DFT results

Pd4BH3 (space group Pbam) by DFT-r2SCAN -> net magnetization 0.00 Bohr magnetons per atom
rhombohedral ordered In₀.₅Al₀.₅O (space group No. 166) by DFT-r2SCAN -> modulus of rigidity 101 GPa, modulus of elasticity 253 GPa
trigonal Ta₂AgKN₄ (space group No. 164) by DFT-HSE06 -> computed energy band gap 2.07 eV
orthorhombic VOF (space group No. 62) by r2SCAN+U -> E_form -2.82 eV atom⁻¹